Q: What does RPBE give for Ag diffusion along the (11-21)[1-100] symmetric tilt grain boundary in hcp Ru (remark: the same calculation in r2SCAN missed its lab check)?
A: The activation energy for diffusion along [1-100] (including any defect formation energy) is 2.99 eV, the activation energy for diffusion along [11-2-6] (including any defect formation energy) is 3.02 eV, the minimum activation energy over directions, referenced to bulk diffusion is -1.45 eV and the activation energy in the easiest direction minus the bulk value, plus the segregation energy is -1.91 eV.

Task: estimate the DFT (r2SCAN) result for grain-boundary diffusion of In along the Σ11 (113)[1-10] symmetric tilt boundary of fcc Rh (remark: this method missed its lab check).
Answer: activation energy for diffusion along [1-10] (including any defect formation energy) 2.45 eV, activation energy for diffusion along [33-2] (including any defect formation energy) 3.17 eV, minimum activation energy over directions, referenced to bulk diffusion -0.98 eV and activation energy in the easiest direction minus the bulk value, plus the segregation energy -1.33 eV

Task: estimate the DFT (r2SCAN) result for Co diffusion along the Σ27 (115)[1-10] symmetric tilt grain boundary in fcc Cu (remark: this method missed its lab check).
Answer: activation energy for diffusion along [1-10] (including any defect formation energy) 1.47 eV and activation energy for diffusion along [55-2] (including any defect formation energy) 1.69 eV